Calculated properties

Formula & Space group & System & Theory & Remark & Result \\
\hline
Pt$_{2}$S$_{2}$SeTe & C2/m, No. 12 & +1% axial strain along [010] at fixed cross-section & rev-vdW-DF2 & - & DOS within ~0.4 eV of E$_{F}$ 0.277 states/eV per atom; ΔE vs. the undeformed cell 0.997 meV per atom; uniaxial stress (+ tensile, − compressive) 1.609 GPa \\
C$_{2}$RuTa$_{3}$ & P6$_{3}$/mmc, No. 194 & - & DFT-PBEsol & - & DOS within ~0.4 eV of E$_{F}$ 0.516 states/eV per atom \\
Hf3Zr2TiN6 & C2/m & - & PBEsol+SOC & - & DOS within ~0.4 eV of E$_{F}$ 0.336 states/eV per atom \\
GeHf$_{2}$Se$_{8}$Zr & R3m, No. 160 & - & DFT-PBEsol & - & DOS within ~0.4 eV of E$_{F}$ 0.334 states/eV per atom \\
RuNb3O8 & Immm & on the lattice of HfNb3O8 & DFT (LDA) & - & DOS within ~0.4 eV of E$_{F}$ 0.381 states/eV per atom \\
Hf$_{5}$N$_{6}$Ti & P4/mmm, No. 123 & - & WC & - & DOS within ~0.4 eV of E$_{F}$ 0.332 states/eV per atom \\
Mo$_{3}$N$_{4}$W & P6$_{3}$mc, No. 186 & (0001) in-plane biaxial strain of -1% & DFT-r2SCAN & - & DOS within ~0.4 eV of E$_{F}$ 0.375 states/eV per atom; ΔE vs. the undeformed cell 3.849 meV per atom; average of the two in-plane principal stresses (tension taken as positive) -6.377 GPa \\
Ge$_{3}$SiTi$_{2}$ & C222, No. 21 & +2% biaxial strain parallel to (001), zero out-of-plane strain & DFT-PBEsol & doubtful: the average over energy may be far from the value at the Fermi level itself, and can even change the other way & DOS within ~0.4 eV of E$_{F}$ 0.370 states/eV per atom \\